DFT (PBE) gives chalcopyrite AgInSe2 (I-42d) a largest normal-mode wavenumber at the simulation cell's Brillouin-zone center of 191.5 cm-1. r2SCAN meta-GGA gives neutral Va_Mo in TiNbMoSi6 (No. 3) (vs. pure elements, 36 atoms/cell) an E_f of 3.80 eV. PET-MAD-S 1.6+D3(BJ) (machine-learned potential) gives beta-Si3N4(0001) (7.3 Å thick film) a specific surface energy of 3.24 J/m². As measured, Si3N4 (phase not stated) has a mean surface energy of 1.8 J/m² (powder, clean, not oxidised). DFT (PBEsol) predicts that Ba2NbTiO6 (No. 123) has a lattice parameter a of 4.028 Å and a unit cell dimension c of 8.038 Å.